Computed values

According to r2SCAN, PtAg3 (Pm-3m) has a K0 of 137 GPa.

According to r2SCAN, hcp Sc (P6₃/mmc) (spin polarization neglected) has a formation energy per atom of 0.04 eV/atom.

When Al2Ca2O5 (Ima2) is measured, the density is 3.481 g/cm³ (X-ray density). According to r²SCAN+rVV10, brownmillerite Al₂Ca₂O₅ has a density of 3.53 g/cm³, an energy relative to competing phases of -3 meV per atom and a cohesive energy of 6.27 eV/atom.

At the r2SCAN level, Hf₄YN₄ (I4/m) shows a shear modulus of elasticity of 137 GPa and a Young's modulus E of 339 GPa.

According to r2SCAN, KBi5Nb4O18 (Cm) has a formation energy per atom of -2.21 eV/atom.

At the r2SCAN level, the (10-1) surface of Zn12Ge5SiO24 (P1) shows a specific surface energy of 1.11 J m⁻².

In the lab, Nb2C (hexagonal, P63/mmc) shows a cohesive energy of 8.1 eV per atom (atomization energy from thermochemical data at 298 K). In the lab, Nb2C (phase not stated) shows a density of 7.85 g/cm³ (X-ray). At the r2SCAN level, Nb₂C (Pnma) shows a density of 7.78 g/cm³, an energy relative to competing phases of -65 meV per atom, a cohesive energy of 7.40 eV/atom and a N(EF) of 0.20 per eV per atom.

According to r²SCAN+rVV10, Tb₂Pb₂O₇ (Fd3̄m) has a volume of 13.8 A^3/atom.